Formula	Space group	System	Method	Result
LaTa6Sn6	P6/mmm	-	DFT (r2SCAN)	volume 21.5 Å³/atom
ordered Mg0.5Zn2.5Pd2	P4/mmm	-	DFT (r2SCAN)	Bader volume averaged over Mg sites 6.1 Å³; Bader volume averaged over Pd sites 17.2 Å³; Bader volume averaged over Zn sites 14.0 Å³
SnAmRa2O6	Fm-3m	-	r²SCAN shifted to the HSE06 gap	zero-frequency electronic refractive index 2.15; optical permittivity ε_opt 4.62; RI at 589 nm 2.33; direct-transition absorption onset at α = 1 × 10⁴ cm⁻¹ 2.61 eV; calculated absorption onset relative to the band gap 0.35 eV; direct-transition absorption onset at α = 10 × 10⁴ cm⁻¹ 2.64 eV
Li2InNpO6	R3	-	DFT (r2SCAN)	volume 11.6 Å³/atom
AlBiO3	Pmc21	-	DFT (r2SCAN)	Bader volume averaged over Bi sites 17.3 Å³; Bader volume averaged over Al sites 3.3 Å³; Bader volume averaged over O sites 12.6 Å³
Zn2Ba3Ge2	C2/m	-	DFT (r2SCAN)	unscreened plasma frequency 1.93 eV; root mean square (RMS) electron velocity on the Fermi surface 2.95 ×10⁵ m/s; ρ·λ 43.8 ×10⁻¹⁶ Ω m²; minimum plasma energy ħω_p 1.47 eV; largest principal plasma frequency 2.28 eV; ρ × λ (best axis) 32.3 ×10⁻¹⁶ Ω m²
NbCr3Cu2S8	Pmna	-	DFT (r2SCAN)	electric field gradient V_zz at Cu -1.80 ×10²¹ V/m²; quadrupole asymmetry parameter for copper 0.14; absolute value of the nuclear quadrupole coupling constant of copper 9.60 MHz; frequency of the uppermost Cu NQR line 4.82 MHz; electric field gradient V_zz at Nb 1.23 ×10²¹ V/m²; quadrupole asymmetry parameter for niobium 0.73
Al2RaSb2O7	R32	-	DFT (r2SCAN)	E_hull 0.0 meV per atom; cohesive energy per atom 5.34 eV atom⁻¹; crystal density 4.95 g/cm^3; E_form (SOC) -2.528 eV atom⁻¹
Zn2Co4Fe2C	I4/mmm	-	DFT (r2SCAN)	Fe 3d partial density of states at the Fermi level per eV per Fe atom 0.26; Co 3d partial density of states at the Fermi level per eV per Co atom 0.27; Zn 3d partial density of states at the Fermi level per eV per Zn atom 0.009; C 2p partial density of states at the Fermi level per eV per C atom 0.14
PaK7P4	Pmn21	-	r²SCAN+rVV10	phosphorus 3p band centre (filled states only, valence band top at zero) -0.75 eV
PdC10N2H10Cl2	P-1	-	r²SCAN+rVV10	electron mass 3° off the [01−1] direction 3.5 mₑ; electron mass 6° off the [111] direction 23 mₑ; electron eff. mass (26° off the (100) normal) 32 mₑ
Ga3Ru2Ni	P4/mmm	-	DFT (r2SCAN)	abs. cross section per particle volume (small sphere in water, 400–700 nm) 18 μm²/μm³; abs. cross section per particle volume (small sphere in water, 700–1350 nm) 8.9 μm²/μm³
C12H11ClFeO	P21	-	r²SCAN with spin–orbit coupling	hole-band spin splitting 8 meV; spin-splitting parameter α of the valence band 0.06 eV Å; conduction-band spin splitting 0.00 meV
SnZr3N	Cmcm	119Sn Mössbauer spectrum	DFT (r2SCAN)	chemical isomer shift of tin relative to SnO2 or CaSnO3 1.72 mm/s; Mössbauer quadrupole splitting of tin -1.17 mm/s; electric field gradient V_zz at Sn 13.4 ×10²¹ V/m²; quadrupole asymmetry parameter for tin 0.58
Zn8PtRh2	Immm	-	DFT (r2SCAN)	Rh 4d partial density of states at the Fermi level per eV per Rh atom 0.44; Pt 5d partial density of states at the Fermi level per eV per Pt atom 0.19; Zn 3d partial density of states at the Fermi level per eV per Zn atom 0.007
Al6ZnAg12	R-3	-	DFT (r2SCAN)	energy width ΔE of the hyperbolic window 0.00 eV; average interband ε₂ between 800 and 2500 nm 55